compound & case & functional & result \\
\hline
gaseous InI3⁻ & doublet, anion of: indium triiodide & ωB97X-D3(BJ) & In-I distance (center to ligand) 2.746 Å; I-In-I angle 108 degrees \\
gaseous InI3 & - & PBE0-D3(BJ) & In-I distance (centre to ligand) 2.639 Å; intrinsic atomic orbital charge on the central In 0.48 e; Bader charge on the central In 1.14 e \\